Calculated properties

CaCrF5 in C2/c | r²SCAN+U | maximum zone-center phonon frequency without the nonanalytic correction: 623 1/cm | IR intensity ratio I_max/ΣI: 30 % | integrated intensity of the strongest infrared band: 715 km/mol per formula unit | total IR intensity per unit volume: 24.07 km/mol per Å³ | frequency of the most intense IR-active mode: 567 1/cm